First-principles data

optB88-vdW run on rock-salt HfC, gold replacing hafnium, 1 out of 16 finished: density of states within about 0.4 eV of the Fermi level = 0.186 states/eV per atom